CaZr2Ir2 (I4/mmm), +3% biaxial strain in the (001) plane, other dimensions held by DFT-HSE06 -> lowest zone-center optical phonon frequency (negative if imaginary) 95.78 1/cm
MgZn2CdTe2Se2 (Pm) by DFT-HSE06 -> mean Te–neighbor distance (4 nearest neighbors) 2.709 Å
CaLaTeSe (R3m) by DFT-PBEsol -> formation energy from the elements -1.79 eV/atom
Zr2As (I4/mmm), at 16 GPa by DFT-PBEsol -> density of states within about 0.2 eV of the Fermi energy 0.528 states/eV per atom
KTaO3 (Cmmm) by DFT-HSE06 -> theoretical band gap 3.66 eV; vs measured: KTaO3 (Pm-3m): band gap = 3.4 eV
MgSc2ZrO (P4/mmm) by DFT-PBEsol -> lowest zone-center optical phonon frequency (negative if imaginary) 192.1 1/cm, e-ph resistivity at 300 K (I ∥ ab) 26.45 uOhm cm, ρc (phonon-limited, 300 K) 23.70 uOhm cm, e-ph coupling constant 0.317, conduction-electron mean free path at 300 K 6.852 nm
Al2B3N5 (R3m), at 10 GPa by vdW-DF2 -> theoretical band gap 3.40 eV
KIBr2 (R-3m) by DFT-PBEsol -> static εr 5.9
LaAgAuSi2 (F222) by DFT-HSE06 -> atomic volume 19.5 Å³/atom
CdGaAlSSe3 (P1), +2% biaxial strain in the (001) plane by DFT-HSE06 -> atomic volume 25.9 Å³/atom
CaAgSI (R-3m) by SCAN (remark: doubtful: it includes the strain energy of another functional's geometry) -> formation energy from the elements -1.38 eV/atom
CaB2SiO6 (R-3) by PET-MAD-S 1.6 (machine-learned potential) -> atomic volume 9.4 Å³/atom
HfTi2S6 (P-31m) by vdW-DF-cx -> lowest zone-center optical phonon frequency (negative if imaginary) 71.75 1/cm
PdAuCuZn (Pmmm) by rev-vdW-DF2 -> formation energy from the elements -0.30 eV/atom
InGaAl2Sb4 (P-4m2) by DFT (LDA) -> theoretical band gap 0.37 eV
Cd2SePo (I-42d) by DFT-r2SCAN -> harmonic average of the effective mass of holes over crystal directions 0.084 m0, max. Γ phonon freq. (computed cell) 174.9 1/cm
MgCdSSe (P3m1), -0.5% biaxial strain in the (0001) plane by DFT-r2SCAN -> strain-induced change in total energy 0.437 meV/atom, average in-plane normal stress (+ tensile, − compressive) -0.456 GPa
LaAuZn2 (R3m) by DFT-HSE06 -> theoretical band gap 0.00 eV
IrIn6 (P4/mmm), -3% biaxial strain in the (110) plane by DFT-PBEsol (remark: doubtful) -> strain-induced change in total energy 7.977 meV/atom
NaAgIn2S2Te2 (C2) by DFT-r2SCAN -> density ρ 4.721 g/cm3, mean nearest-neighbor separation 2.612 Å, a-axis lattice constant 8.817 Å, lattice constant b 11.65 Å, c lattice constant 6.189 Å, conventional unit cell angle β 131.2 deg
POFCl2 (P21/c), at 4 GPa by HSE06+D3(BJ) -> atomic volume 17.3 Å³/atom
Ba3SiO (Imma) by rMGGAC -> harmonic average of the effective mass of holes over crystal directions 0.285 m0
PdRuF6 (R-3), +1% biaxial strain in the (0001) plane by DFT-PBEsol -> atomic volume 13.0 Å³/atom
MnAl2S2Se2 (P1) by DFT-r2SCAN -> atomic volume 23.5 Å³/atom
Hf3N (R-3c) by DFT-HSE06 -> density of states within about 0.2 eV of the Fermi energy 0.502 states/eV per atom
Li2BaSnO4 (I-42m) by DFT-HSE06 -> theoretical lowest direct band-gap energy E_dir 4.354 eV
Hg6SeSTe4 (C2) by DFT-PBEsol -> harmonic average of the effective mass of holes over crystal directions 0.664 m0, modulus of rigidity (Hill average) 13.07 GPa, isotropic Young's modulus in the Voigt–Reuss–Hill (VRH) scheme 33.41 GPa, max. Γ phonon freq. (computed cell) 294.6 1/cm, mixing enthalpy with respect to C2 Hg3SeTe2 and C2 Hg3STe2 0.512 meV/atom, Poisson's ratio (Hill) 0.278
Ga3AlPAs3 (P3m1), +2% biaxial strain in the (0001) plane, other dimensions held by DFT-HSE06 -> theoretical lowest direct band-gap energy E_dir 1.359 eV, strain-induced change in total energy 10.29 meV/atom, average in-plane normal stress (+ tensile, − compressive) 3.534 GPa
Ga3AlPBiAs2 (Pm) by DFT-r2SCAN -> density ρ 5.381 g/cm3, mean nearest-neighbor separation 2.457 Å, a-axis lattice constant 5.786 Å, lattice constant b 4.081 Å, c lattice constant 8.179 Å, conventional unit cell angle β 90.06 deg
Fr6H2BrCl3 (Cm) by r²SCAN+SOC -> theoretical lowest direct band-gap energy E_dir 3.075 eV
β-BaHfP2O8 by HSE12 -> theoretical band gap 6.84 eV
cubic CaSiO3 perovskite (Pm-3m) by DFT (LDA) -> formation energy from the elements -3.34 eV/atom; vs measured: CaSiO3 (phase not stated): formation enthalpy = -378.6 kcal/mol, or -3.284 eV/atom (298 K)